Simulation summary

When Al/GaSb(100) is calculated with r²SCAN with HSE06 band edges (remark: this method failed a lab check: a barrier's change between two contacts on one III–V crystal; this method failed a lab check: a barrier's change between two nitrides or other such compounds on Si or Ge), the Schottky barrier height for electrons is 0.35 eV and the Schottky barrier height for holes is 0.18 eV. As measured, Al on GaSb has a Schottky barrier for electrons of 0.6 eV (300 K, n-type, highest reported value).